Calculated properties

* CaMnHf2Se6 (P-31m): r²SCAN calculated least direct gap 1.15 eV